DFT results

## cubic spinel CdIn₂O₄
DFT (LDA) results
CBM effective mass: 0.16 m0